formula & symmetry & case & functional & remark & result \\
\hline
gas-phase dissociation Si2H5(NiPr2)⁻ → SiH3SiH2N(CH(CH3)2)CHCH3 + CH3⁻ & - & parent molecule: (diisopropylamino)disilane & ωB97M-V//ωB97X-D3(BJ) & not checked against measurements; the ion is at best metastable & dissociation energy at 0 K 2.69 eV \\
Ti-doped polar orthorhombic HfO2 (Pca2₁) with Ti on 18.8% of cation sites & - & stress-free, Hf26Ti6O64 SQS supercell, one configuration & r2SCAN+rVV10 & - & crystal density 9.560 g/cm³; effective IR-active phonon frequency 285 1/cm \\
LaF3(0001) & - & reaction La(OiPr)* + 2 F* → La vacancy + LaF2(OiPr)(g) at a top La atom (originally bonded to 9 F), simulation cell with a 1.33 nm² cross-section parallel to the surface & rev-vdW-DF2//r2SCAN+rVV10 & not checked against measurements & ΔE_des of the etch product 5.56 eV \\
the 180° domain wall on (010) in polar orthorhombic (Pca21) Hf0.375Zr0.625O2 & - & with the tetragonal pattern reversed and the polar layers in register, which is locally Pbca, one random arrangement of 168 sites & r2SCAN+rVV10 & - & mean bond distance around Zr atoms in the domain interior 2.159 Å; mean bond distance around Hf atoms in the domain interior 2.145 Å; mean bond length dav of Zr in the domain-wall layer 2.157 Å; mean bond length dav of Hf in the domain-wall layer 2.144 Å \\
V_O in a-InGaZnO4 (cooling rate 270 K/ps) & - & mean of the values at the individual sites & HISS + transition-state theory with r2SCAN prefactors & a learned potential made the glass; not checked against measurements; in r2SCAN it would probably ionise first at most sites; a larger cell would probably lower r2SCAN's barrier at most sites & log10 of the vacancy hop rate (s⁻¹), lowest-barrier hop, charge state 0, 100 °C -11.1; log10 of the vacancy hop rate (s⁻¹), lowest-barrier hop, charge state 0, 250 °C -3.9; log10 of the vacancy hop rate (s⁻¹), lowest-barrier hop, charge state 0, 400 °C 0.1 \\
wurtzite aluminum nitride & - & substitutional arsenic on the nitrogen site (AsN), lowest-energy configuration for each charge state & DFT (r2SCAN) & the spin is unsure; not checked against measurements & double donor level (+2/+1) above Ev 0.14 eV; rate of change with pressure of ET − EV for the (+2/+1) level 2 meV/GPa; pressure dependence of the (+2/+1) level depth below EC, d(EC − ET)/dP 40 meV/GPa \\
reaction HI* → H* + I* on Si-terminated HfSi(210) (axes b < c < a) & - & - & rev-vdW-DF2 & this method missed its lab check; the saddle is mainly another motion than the bond's breaking & forward barrier Ea,fwd, referenced to the adsorbed reactant 0.11 eV; ETS relative to the gas-phase reactant -0.63 eV \\
bcc W(110) capped with a thin melt-quenched SiO2 layer & - & 40×10¹⁸ atoms/m² layer, arithmetic mean of 2 samples, lateral supercell area 114 Å² & DFT (r2SCAN) & not checked against measurements; a learned potential made the layer & share of surface-reflected electrons that conserve k∥ 0.38; share of reflected electrons that change band 0.36 \\
a-Si3N4 with 4.3 NH2/nm² and 4.3 NH/nm² & - & Mo(CO)6 adsorbed on a full inhibitor layer of butyltrihydroxysilane (bound by Si(nBu)(OH)3 + NH2* → SiC4H11O3* + NH3; 3.4 per nm²), less one molecule per cell,, cell footprint 1.16 nm² & ωB97M-V//r2SCAN+rVV10 & not checked against measurements; one patch of a glass that a learned potential made; the reference layer relaxed to a lower form; the slab has a lower form & molecular ΔE_ads (negative for binding) -0.88 eV \\
ordered In0.125Al0.875N & Cm, #8 & argon in an interstitial position (Ar_i), alloy with an ordered atomic arrangement & DD-RSH-CAM & the carriers may be the host's own; a lower state may be missing; this method missed its lab check on levels & ZPL of the conduction-band-to-defect transition (initial charge state +1) 2.63 eV; reorganization energy for electron capture by the q = +1 defect 1.01 eV; ⟨ħω⟩ (e⁻ capture, initial q = +1) 80 meV; classical energy barrier to non-radiative electron capture by the defect in charge state +1 0.64 eV; luminescence band maximum for radiative capture of an electron by the defect with charge +1 1.61 eV; PL band width W(300 K) for electron capture by the +1 state 0.70 eV \\
Ru(0001) (clean surface) & - & C atom (bonded to H, N and C, and to Ru of the surface; one of 2 alike) of intact adsorbed pyridine, adsorbed at a surface density of 0.99 × 10¹⁴ per cm² & r2SCAN ΔSCF on r2SCAN+rVV10 geometries & its lab check passed, but had no case like this & C 1s core-level binding energy (CLBE, Fermi-level reference, aligned to one measured peak) 285.10 eV \\
Ti-doped polar orthorhombic Hf0.5Zr0.5O2 (Pca2₁) with Ti on 3.12% of cation sites & - & fully relaxed (zero stress), one Zr16Hf15TiO64 SQS realization, single ferroelectric domain, Voigt axes 1 ∥ long lattice vector and 3 ∥ P counted from fluorite & DFT (r2SCAN) & not checked against measurements & stiffness coefficient C11 337 GPa; stiffness coefficient C22 391 GPa; stiffness coefficient C33 386 GPa; stiffness coefficient C23 121 GPa; stiffness coefficient C13 90 GPa; stiffness coefficient C12 123 GPa \\
CO2* → CO* + O* step on ruthenium/silicon-terminated CsCl-type RuSi(110) & - & - & rev-vdW-DF2 & - & C–O distance in the transition state, breaking bond 1.61 Å; magnitude of the imaginary vibrational wavenumber at the saddle point, slab kept rigid 227 1/cm; net charge on the adsorbate at the saddle point (Bader partitioning) -1.21 e; ΔE_ZPE‡ for the forward reaction -0.06 eV \\
gas-phase dissociative electron attachment e⁻ + BH2(SiMe3) → BH2⁻ + SiMe3 & - & - & ωB97M-V//ωB97X-D3(BJ) & not checked against measurements; a ground state's spin is unsure & 0 K thermochemical threshold energy 3.53 eV \\
reaction Ta((CH3)3CNH)(NH)* → Ta((CH3)3CNH)N* + H* on N-terminated ε-TaN(10-11) & - & - & optB88-vdW//rev-vdW-DF2 & the same calculation in rev-vdW-DF2 missed its lab check & forward barrier Ea,fwd, referenced to the adsorbed reactant 0.87 eV \\
aqueous cleavage of the Si-O bond of Si((CH2)3NH2)(OH)2-OSiH3 (a cluster model of a low-k film or a silane's monolayer) by HF & - & 3 additional explicit H₂O, etchant at 1 mol L⁻¹, associative reaction path & ωB97M-V/C-PCM//B3LYP-D4 & this method missed its lab check & effective activation Gibbs energy at 25 °C (maximum rise above the lowest preceding minimum, reactants included) 52.8 kJ mol⁻¹; log10 of the Eyring rate constant per bond (s⁻¹) at 25 °C and 1 M etchant 3.5 \\
diamond cubic Si & Fd-3m & Au on Si's site next to C on Si's site, charge -1, spin 1, about C3v symmetry, nucleus: Si with 3 Si at 2.35 Å and 1 Au at 2.47 Å, 2.47 Å from the atom with the most spin, mean of 3 alike & PBEsol on HSE06 geometries & the isotropic part lacks core polarization & A_iso(²⁹Si) -66.8 MHz; A_dip(²⁹Si) (A∥ = A_iso + 2A_dip) -11.4 MHz \\
am-In2O3 & - & O atom (neighbours In at 2.08 Å (which has 5 O), In at 2.18 Å (6 O), In at 2.20 Å (5 O)), defect-free, melt-quenched sample 1, broadened by 1 eV, energy scale aligned to the experimental peak of ZnO & LAK with a full core hole on r2SCAN geometries & not checked against measurements; a learned potential made the glass & oxygen K-edge photoabsorption cross section at peak 1 of 2 1.08 Mb; O K-edge absorption cross section at the 2nd of 2 peaks 0.56 Mb \\
cubic boron nitride & - & vacancy–vacancy defect pair (VN–VB), charge +1, spin 1/2, about Cs symmetry, nucleus: B with 4 N at 1.52 to 1.58 Å, 1.52 Å from the atom with the most spin, mean of 2 alike & hybrid DFT (HSE06) & in a test radical the isotropic part was over 25% off the all-electron value & ¹¹B Fermi contact term A_iso -18.6 MHz; A_dip(¹¹B) (A∥ = A_iso + 2A_dip) 3.06 MHz \\
the reactant complex of the gas-phase oxygen transfer Rh(acac)(CO) + N2O → RhO(acac)(CO) + N2 & - & singlet; acac: acetylacetonate & ωB97X-D3(BJ) & - & molar entropy at 298 K and 1 bar referenced to the isolated reactants -153.3 J/(mol K); length of the extra rhodium-nitrogen bond connecting the two reaction partners 2.00 Å; Rh–N Mayer BO (additional inter-reactant bond) 0.30; Hirshfeld charge of the first reactant fragment -0.07 e \\
elementary step C2H4* → CH2CH* + H* on the Si-terminated (210) surface of TiSi (cell with b < c < a) & - & - & rev-vdW-DF2 & not checked against measurements & reaction energy E_rxn, non-interacting separate adsorbates -0.16 eV \\
Co(CO)(NO)(a) → Co(CO)(a) + NO(a) on the cobalt (0001) surface & - & - & optB88-vdW//rev-vdW-DF2 & the same calculation in rev-vdW-DF2 missed its lab check; a ligand is bound by another atom than usual & forward barrier Ea,fwd, referenced to the adsorbed reactant 0.40 eV \\
monoclinic zirconium oxide & - & vacancy–chlorine defect pair (VO–ClO), charge -2, spin 1/2, on the O site with 4 Zr at a mean 2.21 Å and the O site with 3 Zr at a mean 2.09 Å, about C1 symmetry, nucleus: Cl with 3 Zr at 2.41 to 2.59 Å and 3 O at 2.67 to 2.73 Å, part of the defect, 4.38 Å from the atom with the most spin & hybrid DFT (HSE06) & the isotropic part lacks core polarization; in a test radical the isotropic part was over 25% off the all-electron value & ³⁵Cl A-tensor eigenvalue with the smallest absolute value -0.12 MHz; ³⁵Cl A-tensor eigenvalue with the middle absolute value 0.43 MHz; largest-magnitude principal component of A(³⁵Cl) 1.02 MHz \\
polar Pca2_1 Hf0.5Zr0.5O2(001) slab between the Ti faces of two TiN(111) electrodes shorted together & - & 8 cation planes thick, ordered alloy, rock-salt TiN strained to fit the film, abrupt single-domain model, polarization counted from cubic fluorite, polarized from bottom to top, with one O vacancy between cation planes 3 and 4 from the bottom, on a site that is threefold in the bulk, one per 79 Å², neutral cell, planes counted from the interface that the polarization points away from & r2SCAN+rVV10 & not checked against measurements; the film became distorted at an interface & average Bader charge of the cations in cation plane 7 2.54 e; average Bader charge of the cations in cation plane 8 1.96 e \\